BrF5 in #36 | r²SCAN+rVV10 shifted to the HSE06 gap | long-wavelength limit of the optical refractive index n_∞ 1.64 | high-frequency dielectric constant ε_∞ 2.67 | refractive index at a wavelength of 589 nm 1.66 | long-wavelength refractive-index anisotropy 0.119 | optical anisotropy Δn (589 nm) 0.125 | Abbe's number 35
MnSc2S4 in C2/m | r²SCAN shifted to the HSE06 gap | long-wavelength limit of the optical refractive index n_∞ 2.64 | high-frequency dielectric constant ε_∞ 6.96 | refractive index at a wavelength of 589 nm 2.93 | long-wavelength refractive-index anisotropy 0.078 | optical anisotropy Δn (589 nm) 0.169 | direct-transition absorption onset at α = 1 × 10⁴ cm⁻¹ 2.32 eV
Rb3Hg2ZnF9 in P-3m1 | r²SCAN shifted to the HSE06 gap | long-wavelength limit of the optical refractive index n_∞ 1.59 | high-frequency dielectric constant ε_∞ 2.53 | refractive index at a wavelength of 589 nm 1.61 | long-wavelength refractive-index anisotropy 0.001 | optical anisotropy Δn (589 nm) 0.001 | Abbe's number 39
CrCdRb2Cl6 in #139 | r²SCAN+U+rVV10 shifted to the HSE06 gap | long-wavelength limit of the optical refractive index n_∞ 1.82 | high-frequency dielectric constant ε_∞ 3.30 | refractive index at a wavelength of 589 nm 1.96 | long-wavelength refractive-index anisotropy 0.110 | optical anisotropy Δn (589 nm) 0.309 | direct-transition absorption onset at α = 1 × 10⁴ cm⁻¹ 2.35 eV
ReBrCl6 in #15 | r²SCAN+rVV10 shifted to the HSE06 gap | long-wavelength limit of the optical refractive index n_∞ 2.39 | high-frequency dielectric constant ε_∞ 5.71 | refractive index at a wavelength of 589 nm 2.91 | long-wavelength refractive-index anisotropy 0.663 | optical anisotropy Δn (589 nm) 1.620 | direct-transition absorption onset at α = 1 × 10⁴ cm⁻¹ 1.24 eV
ZrTlFr2OF5 in #107 | r²SCAN shifted to the HSE06 gap+SOC | long-wavelength limit of the optical refractive index n_∞ 1.70 | high-frequency dielectric constant ε_∞ 2.90 | refractive index at a wavelength of 589 nm 1.73 | long-wavelength refractive-index anisotropy 0.104 | optical anisotropy Δn (589 nm) 0.116 | Abbe's number 38
RuAcNaH6 in #156 | r²SCAN shifted to the HSE06 gap | long-wavelength limit of the optical refractive index n_∞ 2.25 | high-frequency dielectric constant ε_∞ 5.05 | refractive index at a wavelength of 589 nm 2.35 | long-wavelength refractive-index anisotropy 0.097 | optical anisotropy Δn (589 nm) 0.114 | direct-transition absorption onset at α = 1 × 10⁴ cm⁻¹ 3.07 eV
ZrAg2Sr2S5 in #12 | r²SCAN shifted to the HSE06 gap | long-wavelength limit of the optical refractive index n_∞ 2.61 | high-frequency dielectric constant ε_∞ 6.81 | refractive index at a wavelength of 589 nm 2.90 | long-wavelength refractive-index anisotropy 0.221 | optical anisotropy Δn (589 nm) 0.406 | direct-transition absorption onset at α = 1 × 10⁴ cm⁻¹ 1.98 eV
PuZnCd2O6 in #146 | r²SCAN shifted to the HSE06 gap | long-wavelength limit of the optical refractive index n_∞ 2.26 | high-frequency dielectric constant ε_∞ 5.10 | refractive index at a wavelength of 589 nm 2.37 | long-wavelength refractive-index anisotropy 0.066 | optical anisotropy Δn (589 nm) 0.090 | direct-transition absorption onset at α = 1 × 10⁴ cm⁻¹ 2.60 eV
C13H16AgClN2 in #2 | r²SCAN+rVV10 shifted to the HSE06 gap | long-wavelength limit of the optical refractive index n_∞ 1.75 | high-frequency dielectric constant ε_∞ 3.05 | refractive index at a wavelength of 589 nm 1.78 | long-wavelength refractive-index anisotropy 0.175 | optical anisotropy Δn (589 nm) 0.194 | Abbe's number 28
Sr3AcFe2O8 in Amm2 | r²SCAN+U shifted to the HSE06 gap | long-wavelength limit of the optical refractive index n_∞ 2.96 | high-frequency dielectric constant ε_∞ 8.79 | refractive index at a wavelength of 589 nm 1.99 | long-wavelength refractive-index anisotropy 0.990 | optical anisotropy Δn (589 nm) 1.041 | direct-transition absorption onset at α = 1 × 10⁴ cm⁻¹ 0.96 eV
CuSiO3 in #51 | r²SCAN+rVV10 shifted to the HSE06 gap | long-wavelength limit of the optical refractive index n_∞ 1.72 | high-frequency dielectric constant ε_∞ 2.96 | refractive index at a wavelength of 589 nm 1.74 | long-wavelength refractive-index anisotropy 0.101 | optical anisotropy Δn (589 nm) 0.112 | Abbe's number 46
VO5Se in #15 | r²SCAN shifted to the HSE06 gap | long-wavelength limit of the optical refractive index n_∞ 2.07 | high-frequency dielectric constant ε_∞ 4.28 | refractive index at a wavelength of 589 nm 2.15 | long-wavelength refractive-index anisotropy 0.475 | optical anisotropy Δn (589 nm) 0.567 | direct-transition absorption onset at α = 1 × 10⁴ cm⁻¹ 2.81 eV
PaPmBa2As4 in #10 | r²SCAN+rVV10 shifted to the HSE06 gap | long-wavelength limit of the optical refractive index n_∞ 3.63 | high-frequency dielectric constant ε_∞ 13.2 | refractive index at a wavelength of 589 nm 3.39 | long-wavelength refractive-index anisotropy 0.233 | optical anisotropy Δn (589 nm) 0.267 | direct-transition absorption onset at α = 1 × 10⁴ cm⁻¹ 0.64 eV
AgCuBr4 in C2/c | r²SCAN+rVV10 shifted to the HSE06 gap | long-wavelength limit of the optical refractive index n_∞ 3.72 | high-frequency dielectric constant ε_∞ 13.8 | long-wavelength refractive-index anisotropy 3.380 | optical anisotropy Δn (589 nm) 1.043 | direct-transition absorption onset at α = 1 × 10⁴ cm⁻¹ 1.10 eV | calculated offset of the absorption onset above the band gap 0.11 eV
Pt3Ni2O8 in #12 | r²SCAN+U shifted to the HSE06 gap | long-wavelength limit of the optical refractive index n_∞ 2.50 | high-frequency dielectric constant ε_∞ 6.23 | refractive index at a wavelength of 589 nm 2.63 | long-wavelength refractive-index anisotropy 0.214 | optical anisotropy Δn (589 nm) 0.245 | Abbe's number 13
Nb2MnCa2O8 in #15 | r²SCAN+U shifted to the HSE06 gap | long-wavelength limit of the optical refractive index n_∞ 2.08 | high-frequency dielectric constant ε_∞ 4.33 | refractive index at a wavelength of 589 nm 2.14 | long-wavelength refractive-index anisotropy 0.063 | optical anisotropy Δn (589 nm) 0.072 | Abbe's number 25
Cr3TlO8 in #12 | r²SCAN+U shifted to the HSE06 gap | long-wavelength limit of the optical refractive index n_∞ 2.21 | high-frequency dielectric constant ε_∞ 4.88 | refractive index at a wavelength of 589 nm 2.35 | long-wavelength refractive-index anisotropy 0.077 | optical anisotropy Δn (589 nm) 0.123 | Abbe's number 10
Ca2HgUS6 in R3 | r²SCAN+rVV10 shifted to the HSE06 gap | long-wavelength limit of the optical refractive index n_∞ 2.46 | high-frequency dielectric constant ε_∞ 6.04 | refractive index at a wavelength of 589 nm 2.71 | long-wavelength refractive-index anisotropy 0.184 | optical anisotropy Δn (589 nm) 0.257 | direct-transition absorption onset at α = 1 × 10⁴ cm⁻¹ 2.61 eV
SrPdP2O7 in Imma | r²SCAN shifted to the HSE06 gap | long-wavelength limit of the optical refractive index n_∞ 1.76 | high-frequency dielectric constant ε_∞ 3.11 | refractive index at a wavelength of 589 nm 1.79 | long-wavelength refractive-index anisotropy 0.084 | optical anisotropy Δn (589 nm) 0.096 | direct-transition absorption onset at α = 1 × 10⁴ cm⁻¹ 4.71 eV
CsGaBP2O9H in #14 | r²SCAN shifted to the HSE06 gap | long-wavelength limit of the optical refractive index n_∞ 1.59 | high-frequency dielectric constant ε_∞ 2.54 | refractive index at a wavelength of 589 nm 1.60 | long-wavelength refractive-index anisotropy 0.011 | optical anisotropy Δn (589 nm) 0.011 | Abbe's number 84
SmNaGeO4 in #62 | r²SCAN shifted to the HSE06 gap | long-wavelength limit of the optical refractive index n_∞ 1.73 | high-frequency dielectric constant ε_∞ 2.99 | refractive index at a wavelength of 589 nm 1.75 | long-wavelength refractive-index anisotropy 0.029 | optical anisotropy Δn (589 nm) 0.030 | Abbe's number 48
PtGeF6 in #12 | r²SCAN+rVV10 shifted to the HSE06 gap | long-wavelength limit of the optical refractive index n_∞ 1.62 | high-frequency dielectric constant ε_∞ 2.64 | refractive index at a wavelength of 589 nm 1.64 | long-wavelength refractive-index anisotropy 0.079 | optical anisotropy Δn (589 nm) 0.083 | Abbe's number 48
Rb2CuPu3O12 in P-1 | r²SCAN shifted to the HSE06 gap | long-wavelength limit of the optical refractive index n_∞ 2.16 | high-frequency dielectric constant ε_∞ 4.65 | refractive index at a wavelength of 589 nm 2.34 | long-wavelength refractive-index anisotropy 0.206 | optical anisotropy Δn (589 nm) 0.345 | direct-transition absorption onset at α = 1 × 10⁴ cm⁻¹ 2.48 eV
Ca4OCl6 in #186 | r²SCAN shifted to the HSE06 gap | long-wavelength limit of the optical refractive index n_∞ 1.78 | high-frequency dielectric constant ε_∞ 3.15 | refractive index at a wavelength of 589 nm 1.80 | long-wavelength refractive-index anisotropy 0.009 | optical anisotropy Δn (589 nm) 0.009 | Abbe's number 44
Sr2PtO4 in I41/acd | r²SCAN shifted to the HSE06 gap | long-wavelength limit of the optical refractive index n_∞ 2.37 | high-frequency dielectric constant ε_∞ 5.60 | refractive index at a wavelength of 589 nm 2.58 | long-wavelength refractive-index anisotropy 0.196 | optical anisotropy Δn (589 nm) 0.365 | direct-transition absorption onset at α = 1 × 10⁴ cm⁻¹ 2.92 eV
Li2CaPbCl6 in R3 | r²SCAN shifted to the HSE06 gap | long-wavelength limit of the optical refractive index n_∞ 1.82 | high-frequency dielectric constant ε_∞ 3.32 | refractive index at a wavelength of 589 nm 1.86 | long-wavelength refractive-index anisotropy 0.025 | optical anisotropy Δn (589 nm) 0.027 | Abbe's number 30
Al2Ca2O5 in #69 | r²SCAN shifted to the HSE06 gap | long-wavelength limit of the optical refractive index n_∞ 1.75 | high-frequency dielectric constant ε_∞ 3.06 | refractive index at a wavelength of 589 nm 1.77 | long-wavelength refractive-index anisotropy 0.026 | optical anisotropy Δn (589 nm) 0.027 | Abbe's number 57
C4H10Bi in #14 | r²SCAN+rVV10 shifted to the HSE06 gap | long-wavelength limit of the optical refractive index n_∞ 1.98 | high-frequency dielectric constant ε_∞ 3.91 | refractive index at a wavelength of 589 nm 2.09 | long-wavelength refractive-index anisotropy 0.113 | optical anisotropy Δn (589 nm) 0.196 | Abbe's number 10
Cd2Rb2SeS2 in #12 | r²SCAN+rVV10 shifted to the HSE06 gap | long-wavelength limit of the optical refractive index n_∞ 2.13 | high-frequency dielectric constant ε_∞ 4.54 | refractive index at a wavelength of 589 nm 2.28 | long-wavelength refractive-index anisotropy 0.193 | optical anisotropy Δn (589 nm) 0.267 | direct-transition absorption onset at α = 1 × 10⁴ cm⁻¹ 2.15 eV
BiLuO3 in #62 | r²SCAN shifted to the HSE06 gap | long-wavelength limit of the optical refractive index n_∞ 2.28 | high-frequency dielectric constant ε_∞ 5.20 | refractive index at a wavelength of 589 nm 2.36 | long-wavelength refractive-index anisotropy 0.064 | optical anisotropy Δn (589 nm) 0.069 | Abbe's number 22
gittinsite (ZrCaSi2O7) | r²SCAN shifted to the HSE06 gap | long-wavelength limit of the optical refractive index n_∞ 1.74 | high-frequency dielectric constant ε_∞ 3.01 | refractive index at a wavelength of 589 nm 1.76 | long-wavelength refractive-index anisotropy 0.046 | optical anisotropy Δn (589 nm) 0.048 | Abbe's number 56 [measured: refractive index = 1.736 (gittinsite, at 589 nm)]